First-principles data

* gaseous SiEt(OMe)2, name: ethyldimethoxosilicon: G0W0@ωB97X-D3(BJ)//ωB97X-D3(BJ) (remark: not checked against measurements) electron binding energy of occupied level 1, numbered downward from the highest with degenerate levels taken together 7.6 eV, electron binding energy of occupied level 2, numbered downward from the highest with degenerate levels taken together 10.6 eV, electron binding energy of occupied level 3, numbered downward from the highest with degenerate levels taken together 10.9 eV, electron binding energy of occupied level 4, numbered downward from the highest with degenerate levels taken together 11.3 eV, electron binding energy of occupied level 5, numbered downward from the highest with degenerate levels taken together 11.7 eV, electron binding energy of occupied level 6, numbered downward from the highest with degenerate levels taken together 11.9 eV
* gaseous MoF5(NH2), name: amidopentafluoromolybdenum: G0W0@ωB97X-D3(BJ)//ωB97X-D3(BJ) (remark: not checked against measurements) electron binding energy of occupied level 1, numbered downward from the highest with degenerate levels taken together 12.0 eV, electron binding energy of occupied level 2, numbered downward from the highest with degenerate levels taken together 14.3 eV, electron binding energy of occupied level 3, numbered downward from the highest with degenerate levels taken together 14.3 eV, electron binding energy of occupied level 4, numbered downward from the highest with degenerate levels taken together 14.6 eV, electron binding energy of occupied level 5, numbered downward from the highest with degenerate levels taken together 15.2 eV, electron binding energy of occupied level 6, numbered downward from the highest with degenerate levels taken together 15.9 eV
* gaseous Al(SH)2, name: bis(sulfanyl)aluminium: G0W0@ωB97X-D3(BJ)//ωB97X-D3(BJ) (remark: not checked against measurements) electron binding energy of occupied level 1, numbered downward from the highest with degenerate levels taken together 8.3 eV, electron binding energy of occupied level 2, numbered downward from the highest with degenerate levels taken together 9.9 eV, electron binding energy of occupied level 3, numbered downward from the highest with degenerate levels taken together 10.6 eV, electron binding energy of occupied level 4, numbered downward from the highest with degenerate levels taken together 11.1 eV, electron binding energy of occupied level 5, numbered downward from the highest with degenerate levels taken together 11.5 eV, electron binding energy of occupied level 6, numbered downward from the highest with degenerate levels taken together 12.5 eV
* gaseous LuCl3, name: lutetium trichloride: G0W0@ωB97X-D3(BJ)//ωB97X-D3(BJ) (remark: not checked against measurements) electron binding energy of occupied level 1, numbered downward from the highest with degenerate levels taken together 11.7 eV, electron binding energy of occupied level 2, numbered downward from the highest with degenerate levels taken together 12.2 eV, electron binding energy of occupied level 3, numbered downward from the highest with degenerate levels taken together 12.8 eV, electron binding energy of occupied level 4, numbered downward from the highest with degenerate levels taken together 13.4 eV, electron binding energy of occupied level 5, numbered downward from the highest with degenerate levels taken together 17.7 eV, electron binding energy of occupied level 6, numbered downward from the highest with degenerate levels taken together 24.3 eV
* gaseous RuF3Cl, name: chlorotrifluororuthenium: G0W0@ωB97X-D3(BJ)//ωB97X-D3(BJ) (remark: not checked against measurements; a ground state's spin is unsure) electron binding energy of occupied level 1, numbered downward from the highest with degenerate levels taken together 12.1 eV, electron binding energy of occupied level 2, numbered downward from the highest with degenerate levels taken together 12.5 eV, electron binding energy of occupied level 3, numbered downward from the highest with degenerate levels taken together 12.8 eV, electron binding energy of occupied level 4, numbered downward from the highest with degenerate levels taken together 12.8 eV, electron binding energy of occupied level 5, numbered downward from the highest with degenerate levels taken together 13.0 eV, electron binding energy of occupied level 6, numbered downward from the highest with degenerate levels taken together 13.5 eV
* gaseous GaH3(PMe3), name: trihydrido(trimethylphosphine)gallium: G0W0@ωB97X-D3(BJ)//ωB97X-D3(BJ) electron binding energy of occupied level 1, numbered downward from the highest with degenerate levels taken together 9.8 eV
* gaseous Cu(OH), name: hydroxocopper: G0W0@ωB97X-D3(BJ)//ωB97X-D3(BJ) (remark: not checked against measurements) electron binding energy of occupied level 1, numbered downward from the highest with degenerate levels taken together 9.3 eV, electron binding energy of occupied level 2, numbered downward from the highest with degenerate levels taken together 9.3 eV, electron binding energy of occupied level 3, numbered downward from the highest with degenerate levels taken together 10.4 eV, electron binding energy of occupied level 4, numbered downward from the highest with degenerate levels taken together 10.8 eV, electron binding energy of occupied level 5, numbered downward from the highest with degenerate levels taken together 11.5 eV, electron binding energy of occupied level 6, numbered downward from the highest with degenerate levels taken together 11.6 eV
* gaseous AlMe(AsH3), name: (arsine)(methyl)aluminium: G0W0@ωB97X-D3(BJ)//ωB97X-D3(BJ) electron binding energy of occupied level 1, numbered downward from the highest with degenerate levels taken together 7.4 eV
* gaseous ScH2(OH), name: dihydrido(hydroxo)scandium: G0W0@ωB97X-D3(BJ)//ωB97X-D3(BJ) (remark: not checked against measurements) electron binding energy of occupied level 1, numbered downward from the highest with degenerate levels taken together 9.7 eV, electron binding energy of occupied level 2, numbered downward from the highest with degenerate levels taken together 10.5 eV, electron binding energy of occupied level 3, numbered downward from the highest with degenerate levels taken together 12.3 eV, electron binding energy of occupied level 4, numbered downward from the highest with degenerate levels taken together 17.0 eV, electron binding energy of occupied level 5, numbered downward from the highest with degenerate levels taken together 30.3 eV, electron binding energy of occupied level 6, numbered downward from the highest with degenerate levels taken together 39.8 eV
* gaseous Cu(PF3), name: (trifluorophosphine)copper: G0W0@ωB97X-D3(BJ)//ωB97X-D3(BJ) (remark: not checked against measurements) electron binding energy of occupied level 1, numbered downward from the highest with degenerate levels taken together 6.3 eV, electron binding energy of occupied level 2, numbered downward from the highest with degenerate levels taken together 9.6 eV, electron binding energy of occupied level 3, numbered downward from the highest with degenerate levels taken together 10.0 eV, electron binding energy of occupied level 4, numbered downward from the highest with degenerate levels taken together 10.2 eV, electron binding energy of occupied level 5, numbered downward from the highest with degenerate levels taken together 13.9 eV, electron binding energy of occupied level 6, numbered downward from the highest with degenerate levels taken together 16.6 eV
* gaseous C2F4, name: tetrafluoroethylene: G0W0@ωB97X-D3(BJ)//ωB97X-D3(BJ) electron binding energy of occupied level 1, numbered downward from the highest with degenerate levels taken together 10.5 eV, electron binding energy of occupied level 2, numbered downward from the highest with degenerate levels taken together 16.1 eV, electron binding energy of occupied level 3, numbered downward from the highest with degenerate levels taken together 16.6 eV, electron binding energy of occupied level 4, numbered downward from the highest with degenerate levels taken together 16.9 eV, electron binding energy of occupied level 5, numbered downward from the highest with degenerate levels taken together 17.6 eV, electron binding energy of occupied level 6, numbered downward from the highest with degenerate levels taken together 18.3 eV
* gaseous WO2(NMe2)2, name: bis(dimethylamido)dioxotungsten: G0W0@ωB97X-D3(BJ)//ωB97X-D3(BJ) (remark: not checked against measurements) electron binding energy of occupied level 1, numbered downward from the highest with degenerate levels taken together 8.7 eV, electron binding energy of occupied level 2, numbered downward from the highest with degenerate levels taken together 9.8 eV, electron binding energy of occupied level 3, numbered downward from the highest with degenerate levels taken together 10.5 eV, electron binding energy of occupied level 4, numbered downward from the highest with degenerate levels taken together 11.0 eV, electron binding energy of occupied level 5, numbered downward from the highest with degenerate levels taken together 12.0 eV, electron binding energy of occupied level 6, numbered downward from the highest with degenerate levels taken together 12.3 eV
* gaseous Ru(NH2)3, name: triamidoruthenium: G0W0@ωB97X-D3(BJ)//ωB97X-D3(BJ) (remark: not checked against measurements) electron binding energy of occupied level 1, numbered downward from the highest with degenerate levels taken together 8.0 eV, electron binding energy of occupied level 2, numbered downward from the highest with degenerate levels taken together 8.2 eV, electron binding energy of occupied level 3, numbered downward from the highest with degenerate levels taken together 8.4 eV, electron binding energy of occupied level 4, numbered downward from the highest with degenerate levels taken together 8.6 eV, electron binding energy of occupied level 5, numbered downward from the highest with degenerate levels taken together 9.9 eV, electron binding energy of occupied level 6, numbered downward from the highest with degenerate levels taken together 13.5 eV
* gaseous RhCp(PMe3), name: (cyclopentadienyl)(trimethylphosphine)rhodium: G0W0@ωB97X-D3(BJ)//ωB97X-D3(BJ) (remark: not checked against measurements; a ground state's spin is unsure) electron binding energy of occupied level 1, numbered downward from the highest with degenerate levels taken together 6.1 eV, electron binding energy of occupied level 2, numbered downward from the highest with degenerate levels taken together 6.5 eV, electron binding energy of occupied level 3, numbered downward from the highest with degenerate levels taken together 7.1 eV, electron binding energy of occupied level 4, numbered downward from the highest with degenerate levels taken together 7.6 eV, electron binding energy of occupied level 5, numbered downward from the highest with degenerate levels taken together 7.8 eV, electron binding energy of occupied level 6, numbered downward from the highest with degenerate levels taken together 8.0 eV
* gaseous C6H5Cl, name: chlorobenzene: G0W0@ωB97X-D3(BJ)//ωB97X-D3(BJ) electron binding energy of occupied level 1, numbered downward from the highest with degenerate levels taken together 9.2 eV, electron binding energy of occupied level 2, numbered downward from the highest with degenerate levels taken together 9.7 eV, electron binding energy of occupied level 3, numbered downward from the highest with degenerate levels taken together 11.6 eV, electron binding energy of occupied level 4, numbered downward from the highest with degenerate levels taken together 12.0 eV, electron binding energy of occupied level 5, numbered downward from the highest with degenerate levels taken together 12.9 eV, electron binding energy of occupied level 6, numbered downward from the highest with degenerate levels taken together 13.6 eV
* gaseous AlMe2(OiPr), name: isopropoxodimethylaluminium (DMAI): G0W0@ωB97X-D3(BJ)//ωB97X-D3(BJ) electron binding energy of occupied level 1, numbered downward from the highest with degenerate levels taken together 10.1 eV